Calculations on the (11-20) face of ordered In0.2Al0.8P0.8As0.2 in R3m (5.9 Å film) with HISS yield a computed VBM–CBM gap of 1.36 eV.
With hybrid DFT (HSE06), we obtain for neutral antisite Rh on the Zn sublattice (Rh_Zn) in LaRh2Zn3 in P6/mmm (36-atom cell) a density of states within about 0.4 eV of the Fermi energy of 0.375 states/eV per atom.
Calculations on the (11-20) face of AsCSb2Zr4 in P-3m1 (7.2 Å film) with DFT (r2SCAN) yield a work function φ of 4.07 eV.
With r²SCAN+rVV10, we obtain for the (1 1 0) face of MgO4S in I4_1/amd (11.6 Å film) an electron affinity of 2.27 eV.